Calculated properties

With DFT-PBEsol, we obtain for P substituting for O in rutile VO2 in P42/mnm (1 in 16) a ΔE<sub>sub</sub> of 5.8 eV.

Calculations on substitutional germanium on the oxygen site (next to 2 Mg and 2 Mo) in majindeite (Mo<sub>3</sub>Mg<sub>2</sub>O<sub>8</sub>) (1 in 16) with DFT-HSE06 (remark: doubtful: the cell's symmetry or starting geometry may have kept it from a lower structure) yield a ΔE<sub>sub</sub> of 6.3 eV.

Calculations on substitutional platinum on the palladium site in AgPdSc in I4mm, no. 107 (1 in 9) with DFT-HSE06 yield a ΔE<sub>sub</sub> of -0.5 eV.

Calculations on substitutional molybdenum on the tantalum site in TaTl<sub>3</sub>S<sub>4</sub> in I-43m, no. 217 (1 in 4) with SevenNet-0 (machine-learned potential) yield a ΔE<sub>sub</sub> of 1.5 eV.

Calculations on substitutional chlorine on the sulfur site (next to 3 In and 1 Mg) in In<sub>4</sub>MnMgS<sub>8</sub> in R3m, no. 160 (1 in 16) with DFT-PBEsol (remark: not the ground state) yield a ΔE<sub>sub</sub> of -0.1 eV.

Calculations on Na substituting for Bi in rhombohedral BiAlO3 in R3c (1 in 8) with DFT-PBEsol yield a ΔE<sub>sub</sub> of 1.6 eV.

Calculations on Ti substituting for Hf in HfPd2Cu in Pmmn (1 in 8) with r²SCAN+SOC (remark: doubtful: it includes the strain energy of another functional's geometry) yield a ΔE<sub>sub</sub> of 0.5 eV.

With DFT-PBEsol, we obtain for substitutional molybdenum on the gallium site in GaP (1 in 16) a ΔE<sub>sub</sub> of 2.4 eV.

With DFT-PBEsol, we obtain for substitutional carbon on the nitrogen site (next to 2 Al, 3 In and 1 Sc) in AlIn<sub>2</sub>ScN<sub>4</sub> in P2/m, no. 10 (1 in 16) a ΔE<sub>sub</sub> of 3.4 eV.

With PET-OMat-S+D3(BJ) (machine-learned potential), we obtain for Fe substituting for Ga (site 1 of 2) in InGa2AlAs4 in Pmm2 (1 in 8) a ΔE<sub>sub</sub> of 1.6 eV.

Calculations on Sc substituting for Nb in NbRh in P4/mmm (1 in 16) with PET-OMat-S (machine-learned potential) yield a ΔE<sub>sub</sub> of -0.7 eV.

With DFT-r2SCAN, we obtain for substitutional nickel on the iron site (next to 3 Fe and 5 Si) in Fe<sub>11</sub>Si<sub>5</sub> in Pm-3m, no. 221 (1 in 22) (remark: doubtful: it includes the strain energy of another functional's geometry) a ΔE<sub>sub</sub> of -0.7 eV.